Calculated properties

alpha-quartz SiO2, F-Hf pair (F_O–Hf_Si), net spin moment: 1 μB for charge 0, 0 μB for charge -1, metastable defect configuration for charge 0 by HISS (remark: one charge is never the lowest (negative U); it has rearranged away from the named sites; one vibration describes it poorly; other motions may carry the capture; such barriers missed their lab check, and real ones can be far lower) -> E_b (Marcus), hole capture, q = -1 0.53 eV
Nb4N3 (I4/mmm), O at a vacancy trap on the Nb sublattice, the lowest of the inequivalent Nb sites, O next to 5 Nb, host N displaced off the lattice sites by DFT-r2SCAN (remark: rough, from a coarse k-mesh) -> defect relaxation volume -2.3 Å^3
CoSi2 (Fm-3m), Ar trapped at a vacancy of Co, Ar next to 8 Si, including the vacancy's formation, Ar taken from Ar gas, removed Co referred to the pure element by r2SCAN+rVV10 on rescaled r2SCAN geometries (remark: not checked against measurements) -> solution energy E_sol excluding zero-point energy 7.91 eV, ZPE-corrected solution energy (ZPE from r2SCAN) 7.95 eV
MoPt2-type Pt2W by TASK (remark: not checked against measurements) -> ballistic conductance per unit area across the (111) plane 1.03 ×10¹⁵ S/m², mean ballistic G/A, averaged over all planes 0.842 ×10¹⁵ S/m²
an extra Ir atom in amorphous SiO2 of low density, mean over cells' lowest sites by r2SCAN+rVV10 on r2SCAN geometries (remark: not checked against measurements; the glass is a bond-switching model) -> (+2/+1) thermodynamic transition level above the valence band edge 1.02 eV, (+1/0) thermodynamic transition level above the valence band edge 2.03 eV, acceptor ionization energy (0/-1) 4.47 eV
bare w-ZnO(10-10), C atom (in C4H10N; bonded to 2 H, N and C; one of 2 alike) of the adsorbed product of the step SiH2(NEt2)2 → SiH2(NEt2)* + NEt2*, adsorbed at a surface density of 0.75 × 10¹⁴ per cm² by PBEsol ΔSCF on r2SCAN+rVV10 geometries (remark: its lab check passed, but had no case like this; the product may have lower forms) -> binding energy E_b of the carbon 1s level with respect to the vacuum level of the surface without adsorbates (calibrated to one measured line) 290.21 eV
rock salt ZnO with Li on 4.17% of the cation sites and B on 4.17% of the cation sites, stress-free, one quasi-random Zn44Li2B2O48 cell by r2SCAN+rVV10 -> crystal volume per cation-sublattice site 19.23 Å^3
TiSi2 (Fddd), randomly distributed F_Si substitutional defects, 2.9 defects per 100 lattice sites, i.e. 4% of the Si sublattice by DFT-PBEsol -> d_min(F–F) 2.27 Å, minimum F–Ti nearest-neighbor distance 2.07 Å, minimum F–Si nearest-neighbor distance 2.56 Å, d_min(Ti–Ti) 2.93 Å, minimum Ti–Si nearest-neighbor distance 2.46 Å, d_min(Si–Si) 2.38 Å
gaseous MgF, name: magnesium monofluoride by binary-encounter-Bethe (BEB) theory on G0W0 levels//ωB97X-D3(BJ) (remark: not checked against measurements) -> Maxwellian EII rate coefficient at kT_e = 2 eV 4.2e-16 m³/s, Maxwellian EII rate coefficient at kT_e = 3 eV 2.2e-15 m³/s, Maxwellian EII rate coefficient at kT_e = 5 eV 1e-14 m³/s, Maxwellian EII rate coefficient at kT_e = 10 eV 3.9e-14 m³/s
V-doped ZnO (P63mc, 2.78% of Zn sites substituted, 1.2×10²¹ cm⁻³), periodically repeated neutral dopants, lattice constants fixed at the undoped r2SCAN values, no SOC by TASK on r2SCAN geometries (remark: the same calculation in HSE06 missed its lab check) -> shift of the absorption onset to higher energy on filling the rigid bands of the undoped host with as many electrons 1.281 eV, Drude effective mass of the dopant-free host with as many conduction electrons, modelled with rigid bands 0.460 m0, unscreened free-carrier plasma energy from rigid filling of the undoped host's conduction bands to the same electron concentration 1.88 eV
reaction Ru(CH2CHCHCH2)(PhEt)* + O* → Ru(cyclo[C(CHCH3)CHCHCHCHCH])(CH2CHCHCH2)* + OH* on Ru(0001) precovered with 7.5 O per nm², 1.59 nm² cell, PhEt: ethylbenzene by RPBE//rev-vdW-DF2 (remark: an adsorbate's ring lies on the surface, and has nearly left its metal; an adsorbed state may be short-lived; the barrier may be far too high, as the path may not begin at the reactant's lowest pose; the barrier may be too low, as DFT didn't follow the whole path) -> activation barrier from reactants adsorbed at infinite separation 1.56 eV
AlInP2 (P-4m2), Na at the In position by r2SCAN with HSE06 band edges (remark: not converged with the cell's size) -> (+1/-1) thermodynamic transition level above the valence band edge 0.40 eV, (+1/-1) thermodynamic transition level below the conduction band edge 1.87 eV
SiH3SiH2 adsorbed on Ru/Si-terminated CsCl-type RuSi(110) precovered with 14.4 Si per nm², supercell area of 0.97 nm² by r2SCAN+rVV10//rev-vdW-DF2 (remark: the same calculation in rev-vdW-DF2 missed its lab check on clean surfaces; the surface itself rearranges) -> E_f (vs. SiH4(g), H2(g)) -0.41 eV
quartz-type GeO2, N-N pair (N_O–N_O), charge +1, C1 symmetry, atom: the other of the defect's two N, with 1 N and 2 Ge as neighbours by DFT-r2SCAN -> largest wavenumber from the one-atom partial Hessian (rest of the lattice frozen) 856 cm⁻¹, second-highest vibrational wavenumber from the single-atom partial Hessian (all other atoms frozen) 693 cm⁻¹, Einstein wavenumber along the softest principal axis (all other atoms fixed) 328 cm⁻¹
amorphous Ga-Zn oxide (Ga:Zn = 2:1), O atom (bonded to 3 Ga; 2.65 Å from the defect) at an O vacancy holding one H (charge +1; as H on metal; the missing O was bonded to 2 Ga and 1 Zn; nearest metals Zn at 1.9 Å, Ga at 2.0 Å, Ga at 2.5 Å, Ga at 3.1 Å and Ga at 3.2 Å) by HSE06 on r2SCAN geometries (remark: such values missed their lab check; a learned potential made the glass) -> NQCC C_Q for ¹⁷O 6.96 MHz
initially bare bixbyite Y2O3(111), after adsorbing 3.1 HBr per nm², removal of one surface atom as H2O(g), 1.94 nm² cell by r2SCAN+rVV10 (remark: not checked against measurements; a rebuilt layer, which a real surface needn't reach; an upper bound) -> E_removal (easiest site found, any ligands from the surface) 2.01 eV
(10-10) LaCl3 surface, reaction La(tfac)2* + Cl* → La vacancy + LaCl(tfac)2(g) (tfac = trifluoroacetylacetonate) at a top La atom (originally bonded to 8 Cl), 1.96 nm² supercell by ωB97M-V//r2SCAN+rVV10 (remark: not checked against measurements) -> energy required for desorption of the etch product 4.99 eV
Ir (Fm-3m), fluorine-oxygen complex with each atom occupying its own iridium vacancy in an off-centre position, 108-site cell, pair separation 2.56 Å (lattice sites 2.72 Å apart), no host neighbours in common, CN(F–Ir) = 2, CN(O–Ir) = 3 by DFT-r2SCAN -> change in total relaxation volume on association of the two defects 0.6 Å^3, maximum host-atom displacement 0.12 Å, QTAIM atomic charge q(F) -0.62 e, minimum F-Ir distance 2.11 Å, offset Δr(F) from the lattice site 1.36 Å, QTAIM atomic charge q(O) -0.78 e
reactant complex of the gas-phase addition Mo((CH3)3CN)2(N(CH3)2)2 + N2H4 → Mo((CH3)3CNH)((CH3)3CN)(N(CH3)2)2(NH2NH), 2S+1 = 1 by r2SCAN-D4//ωB97X-D3(BJ) (remark: not checked against measurements) -> ΔH(298 K) relative to separated reactants -24.3 kJ/mol
zinc-blende GaAs (F-43m), interstitial Fe, charge +2, spin 2, about C3v symmetry, nucleus: As with 4 Ga at 2.43 to 2.46 Å, 4.7 Å from the atom with the most spin, mean of 3 alike by DFT-HSE06 -> ⁷⁵As NQCC 19.8 MHz, quadrupole asymmetry parameter 0.41, Voronoi spin population of the atom 0.007 electrons, s-orbital spin population in the atom's PAW sphere 0.001 electrons, p-projected spin magnetization within the atom's PAW sphere 0.004 electrons
amorphous indium gallium zinc oxide with an atomic ratio of In:Ga:Zn = 2:3:1, O atom (bonded to 3 In and 1 Ga; 2.51 Å from the defect) at an O vacancy holding two H (charge +2; as one H on metal and a hydroxyl; the missing O was bonded to 1 In and 2 Ga; nearest metals Ga at 1.9 Å, In at 2.1 Å, Ga at 2.5 Å, In at 3.1 Å and Ga at 3.5 Å) by LAK on r2SCAN geometries (remark: such values missed their lab check; a learned potential made the glass) -> NQCC C_Q for ¹⁷O -1.49 MHz
wurtzite AlN (P6_3mc), B-Y pair (B_Al–Y_Al), charge -1, spin 1/2, about Cs symmetry, nucleus: N with 1 B at 1.52 Å, 2 Al at 1.86 Å and 1 Y at 2.17 Å, 1.52 Å from the atom with the most spin by PBEsol on HSE06 geometries (remark: the sign means little, as η is near 1) -> ¹⁴N quadrupole coupling constant e²qQ/h 1.34 MHz
hydroxylated m-HfO2(-111) slab with 2.3 singly coordinated and 2.3 bridge-bonded OH groups per nm² of surface, Cl atom (in Cl5W; bonded to W; Cl-W 2.32 Å; one of 2 alike) of reacted WCl6 (split into Cl5W (on Hf and O) and Cl (on Hf)), adsorbed at a surface density of 0.76 × 10¹⁴ per cm² by r2SCAN on r2SCAN+rVV10 geometries (remark: other products may be lower; less sure, as electrons probably drifted into a level that the hole pulls down) -> final-state partial charge on Cl from Bader analysis, including the charge of the core hole 0.10 e, ΔN_Bader of the adsorbate (core-hole state minus ground state, overestimates charge transfer) 0.28
cubic diamond (C), Sn-H pair (Sn_C–H_i), spin-polarized, total moment 1 μB at charge state 0 and 0 μB at charge state -1 by DD-r2SCAN (remark: the pair isn't bound at some charges; such barriers missed their lab check, and real ones can be far lower) -> nonradiative electron capture barrier in the Marcus approximation, charge state 0 before capture 1.25 eV